Simulation summary

We ran r2SCAN+rVV10 on monoclinic Y2IrSe5 (C2/m) and found that its theoretical density is 7.00 g/cm3, its formation energy with respect to competing phases is 101 meV/atom and its cohesive energy (E_coh) is 5.15 eV atom⁻¹.
When the tetragonal ScHg2Sn(116) surface (I4/mmm) is calculated with r2SCAN+rVV10, the E_vac − EF is 3.92 eV.
We ran r2SCAN+U on InTiO3 (P-1) and found that its theoretical energy band gap is 0.91 eV.
When LiBO2 (Cc) is calculated with r2SCAN, the shear elastic modulus is 122 GPa and the tensile modulus is 295 GPa.
When tetragonal lithium nickel oxide (I4_1/amd) is calculated with HSE06, the average altermagnetic spin splitting (HSE06) is 0.025 eV.
We ran r2SCAN+D4 on monoclinic Bi2PoTeSe (P2/m) and found that its theoretical density is 8.17 g/cm3 and its formation energy with respect to competing phases is -5 meV/atom.
We ran r2SCAN on the orthorhombic dichromium phosphide(100) surface (Pnnm) and found that its E_vac − EF is 4.71 eV.
When Al2Ge3N4 (Pca21) is calculated with r2SCAN, the theoretical density is 4.55 g/cm3, the formation energy with respect to competing phases is 101 meV/atom and the cohesive energy (E_coh) is 4.91 eV atom⁻¹.
We ran r2SCAN on Ca2TiO4 (Pnma) (no spin) and found that its average volume per atom is 14.8 A^3/atom.
We ran r2SCAN+rVV10 on tetragonal Cs3In5Ga4 (I-4m2) and found that its average volume per atom is 30.5 A^3/atom.
When MgNiF5 (C2/c) is calculated with r2SCAN, the average volume per atom is 11.3 A^3/atom.
We ran r2SCAN on Ca3YTe4 (C2/m) and found that its shear elastic modulus is 29 GPa and its tensile modulus is 71 GPa.